Calculations on triclinic AuIn24As7Se48 (P1) with r2SCAN+rVV10 yield a mass density of 5.53 g cm⁻³, an energy relative to competing phases of 49 meV atom⁻¹, a cohesive energy of 3.22 eV atom⁻¹ and a DOS(E_F) of 0.00 per eV per atom.

Calculations on tetragonal Ag2HgSiTe4 (I-42m) with r2SCAN+rVV10 yield an elongation ratio of the Wulff shape of 1, a flatness of the Wulff construction of 1.14, a dominant facet family's share of the equilibrium crystal shape (ECS) area of 55 %, a weighted surface energy of the Wulff shape of 0.37 J m⁻², a formation energy of a 5 nm nanoparticle of -0.005 eV atom⁻¹ and a sphericity of the equilibrium crystal shape of 0.93.

With r²SCAN, we obtain for CaPtO3 (Cmcm) a mass density of 8.23 g cm⁻³, an energy relative to competing phases of -16 meV atom⁻¹ and a cohesive energy of 5.05 eV atom⁻¹.

With derived from a search for surface states (r2SCAN), we obtain for monoclinic Bi2Ti4O11 (bismuth tetratitanate) (C2/m) a bulk bandgap retention at the surface with a semilocal functional of 100 %.

Calculations on a (110)-oriented surface of orthorhombic Lu2ZrO5 (Cmcm) with the study of adsorption in HSE06 (starting from r2SCAN's structures) yield a F adsorption energy (HSE06) of 1.27 eV.

Calculations on AgMgF3 (Pnma) with r²SCAN yield an ion-clamped dielectric constant (r²SCAN) of 2.59.

Calculations on tetragonal Zn4MnIn2Te8 (I-4m2) with r2SCAN+rVV10 yield an elongation ratio of the Wulff shape of 1.02, a flatness of the Wulff construction of 1, a dominant facet family's share of the equilibrium crystal shape (ECS) area of 65 %, a weighted surface energy of the Wulff shape of 0.39 J m⁻², a formation energy of a 5 nm nanoparticle of -0.391 eV atom⁻¹ and a sphericity of the equilibrium crystal shape of 0.90.

Calculations on a (111)-oriented surface of orthorhombic Ta4Ga2N (Pbam) with r2SCAN+rVV10 yield a surface energy per unit area of 2.64 J m⁻².

Calculations on MgCd2Zn2S5 (I-4m2) with r²SCAN yield a mass density of 4.00 g cm⁻³, an energy relative to competing phases of 25 meV atom⁻¹ and a cohesive energy of 3.18 eV atom⁻¹.

Calculations on alpha-ThC2 (C2/c) with r2SCAN+rVV10 yield a B_0 of 129 GPa.

With r²SCAN, we obtain for triclinic CoGa7Si8O28 (P1) a magnetic moment per atom of 0.00 μ_B/atom.

Calculations on ZnBe3Se4 (I-42m) with r²SCAN yield an elastic shear modulus of 48 GPa and an elastic modulus (E) of 119 GPa.

With derived from r2SCAN, and from the RPA on the lowest face (on RPBE's orbitals, with r2SCAN's relaxation), we obtain for tetragonal ReAl (P4/nmm) a shear modulus times atomic spacing, normalized by the random-phase approximation (RPA) surface energy of 19.8.

Calculations on V_Fe^{0} in tetragonal TaFePt2 (I4/mmm) (Fe-rich) with r²SCAN yield an energy of formation of 1.03 eV.

Calculations on monoclinic Cu15Mg8CrO32 (C2/m) with r2SCAN+U yield a formation energy per atom of -1.30 eV atom⁻¹.

With r²SCAN, we obtain for Sc3CrO6 (R-3) a surface oxygen vacancy formation energy of 4.24 eV.

Calculations on cubic Mg31GaGe16 (I-43m) with B3LYP yield a magnetic moment per atom of 0.00 μ_B/atom.

With PBEsol, we obtain for tetragonal SrIr2Ge2 (I4/mmm) a magnetic moment per atom of 0.00 μ_B/atom.

Calculations on tetragonal K2MgZnF6 (P4/mmm) with r2SCAN+rVV10, averaged at 300 K yield a direction-averaged hole mass of 2.15 m_0.

Calculations on a (301)-oriented surface of tetragonal Ni4Cu4Zn (I4/mmm) with r²SCAN yield a surface energy per unit area of 1.80 J m⁻².

Calculations on Pb_Bi in orthorhombic Ba3ScBi3 (Cmce) with the study of a defect (r2SCAN+rVV10, against HSE06's band edges, with one trapped carrier's self-interaction removed) yield a defect formation energy E_f (E_F at midgap, most favorable chemical potentials) of 0.69 eV.

Calculations on a (031)-oriented surface of orthorhombic TiFe2Co5 (Pbam) with r²SCAN yield a surface energy per unit area of 2.51 J m⁻².

Calculations on the (0001) surface of La2Ir7 (R-3m) with r²SCAN (remark: on (0001), O next to La, H to Ir) yield an adsorption energy ΔE_ads of H2O dissociated into neighboring fragments, calculated with r2SCAN of -1.71 eV.

With r²SCAN, we obtain for a (110)-oriented surface of tetragonal Zr2TaC3 (I4/mmm) a surface energy per unit area of 1.56 J m⁻².

With r²SCAN, we obtain for a (100)-oriented surface of orthorhombic Mg2Cu (Fddd) an electron work function of 3.84 eV.

With r²SCAN, we obtain for monoclinic Ti3SnO8 (P2/m) a B_0 of 220 GPa.

With the RPA on parting layers (on PBEsol's orbitals, with r2SCAN+rVV10's spacing and relaxation), we obtain for trigonal MgGa2H8 (P-3m1) a RPA exfoliation energy of 11.2 meV Å⁻².

Calculations on Zn on In's site in AgMg2InTe4 (I-42m) with a hydrogen-like model (on r2SCAN+rVV10's band mass) (remark: a hydrogen-like estimate) yield an energy of the defect's acceptor level (E_VBM = 0) of 0.15 eV and a deepest defect level measured from the nearest band edge of 0.15 eV.

Calculations on hexagonal TiCrAs (P-62m) with r²SCAN yield a formation energy per atom of -0.63 eV atom⁻¹.

With r²SCAN, we obtain for double perovskite Ca2FeOsO6 a mass density of 6.18 g cm⁻³, an energy relative to competing phases of -38 meV atom⁻¹ and a cohesive energy of 5.64 eV atom⁻¹.

With r2SCAN+rVV10, we obtain for Y5Al2Bi (I4/mcm) an elastic shear modulus of 34 GPa and an elastic modulus (E) of 85 GPa.

Calculations on orthorhombic ZrMnFe (Amm2) with r²SCAN (remark: 35% if the elements aren't told apart) yield a dominant facet family's share of the equilibrium crystal shape (ECS) area of 23 %.